baddeleyite (ZrO2), Cl–Nb defect pair (Cl_{O}–Nb_{Zr}), in its lowest form at each charge
functional: HSE
remark: the supercell may bias an open shell's anisotropy; not checked against measurements
change in charged-state formation energy at E_F = VBM, q = -1, hydrostatic ΔV/V = -1.5%: 96 meV
change in charged-state formation energy at E_F = VBM, q = -1, hydrostatic ΔV/V = +1.5%: -106 meV
change in defect formation energy at -2% biaxial strain in the (001) plane for charge state -1, with the Fermi level at the VBM: 556 meV
change in defect formation energy at +2% biaxial strain in the (001) plane for charge state -1, with the Fermi level at the VBM: -459 meV
ΔE^f (q = -1, E_F = E_v, σ ∥ [100], ε = -1%): 54 meV
ΔE^f (q = -1, E_F = E_v, σ ∥ [100], ε = +1%): -61 meV

ZB InP, H interstitial defect, charge 0, spin 1/2, about C3v symmetry, nucleus: In with 4 P at 2.55 to 2.56 Å, 4.23 Å from the atom with the most spin, mean of 3 alike
functional: PBEsol on HSE06 geometries
remark: this charge is never the stable one; the isotropic part lacks core polarization
A_iso(¹¹⁵In): 174 MHz
¹¹⁵In dipolar hyperfine coupling T (A∥ = A_iso + 2T): 6.14 MHz